Calculated properties

Task: estimate the r²SCAN result for a barium dopant on a silicon site in α-Si3N4 (P31c, No. 159) (on the 6c site with 4 N neighbours at a mean 1.74 Å) (remark: this charge state isn't settled).
Answer: Bader charge on Ba for defect charge state q = +1 1.45 e

Task: estimate the HSE06 result for Ba_Mo point defect in suspended monolayer 2H-MoS2 (remark: the same atoms are lower as another defect; such sites, shapes and spins missed their lab check).
Answer: Bader partial charge on the Ba atom, cell charge -1 1.27 e, shortest Ba–S bond length, charge state -2 2.73 Å and Bader partial charge on the Ba atom, cell charge -2 1.25 e